First-principles data

(10-10) LaLi2NaP2 surface (P-3m1, no. 164), 11.1 Å slab by r2SCAN+SOC => calculated E_g 0.95 eV
theta-CuAl2 (I4/mcm, no. 140) by SCAN+rVV10 => electronic density of states near the Fermi level (within about 0.4 eV) 0.328 states/eV per atom
Ni3PdFe (P-1, no. 2) by EAM (force field) => V/N 12.0 Å3/atom
NaBaTa2O6 (Cmmm), neutral Ta vacancy, 30-atom cell by r2SCAN+D3(BJ) => electronic density of states near the Fermi level (within about 0.4 eV) 0.598 states/eV per atom